DFT results

r2SCAN meta-GGA run on Ga₂AlP₃ (space group I-4m2, No. 119), under biaxial strain of +1.5% in the (001) plane (remark: without LO-TO splitting) finished: highest Γ-point phonon frequency = 443 1/cm